Simulation summary

crystal	space group	functional	K_0 [GPa]
Nb3Pd	Pm-3n, no. 223	DFT-r2SCAN	195
Be2Fe	Fd-3m, no. 227	DFT-r2SCAN	153
YSc2O4	Pm	DFT-r2SCAN	166
Mo2O5	Cccm, no. 66	r²SCAN+U	48
Fe2Nb4O13	C2/m, no. 12	DFT-r2SCAN	150
Hf5MnSb2	I4/mcm, no. 140	DFT-r2SCAN	121
GeIr4Mn3	R-3m, no. 166	DFT-r2SCAN	222
Al10FeMn	P312, no. 149	DFT-r2SCAN	93